With r2SCAN meta-GGA, we obtain for the point defect Mo<sub>Nb</sub> in Heusler AlCo<sub>2</sub>Nb in Fm-3m, no. 225 (1 in 8) an energy of substitution of 0.79 eV.

Calculations on the point defect Pd<sub>Au</sub> in Ag<sub>2</sub>Au in Fddd, no. 70 (1 in 8) with r2SCAN meta-GGA yield an energy of substitution of -0.07 eV.

With SevenNet-l3i5 (machine-learned potential), we obtain for H substituting for O (4-fold site) in PbO2 in Pnma (1 in 16) an energy of substitution of 1.70 eV.

Calculations on Lu substituting for In in InTe in Fm-3m (1 in 16) with MACE-MPA-0 (machine-learned potential) yield an energy of substitution of -2.14 eV.

Calculations on the point defect As<sub>P</sub> (site 3 of 3) in Al<sub>3</sub>Ga<sub>4</sub>P<sub>7</sub> in R3, no. 146 (1 in 21) with r2SCAN+rVV10 yield an energy of substitution of 0.19 eV.

Calculations on the point defect Fe<sub>V</sub> in CsOS<sub>2</sub>V<sub>2</sub> in P4/mmm, no. 123 (1 in 8) with DFT (PBEsol) yield an energy of substitution of 1.83 eV.

Calculations on the point defect Se<sub>Sb</sub> (site 3 of 3) in AlAs<sub>2</sub>Ga<sub>4</sub>Sb<sub>3</sub> in Cm, no. 8 (1 in 9) with r2SCAN meta-GGA yield an energy of substitution of 0.07 eV.

Calculations on the point defect Fe<sub>Ta</sub> in a sheet of HfS<sub>3</sub>SeTa (1 in 6) with DFT (PBEsol) yield an energy of substitution of 1.93 eV.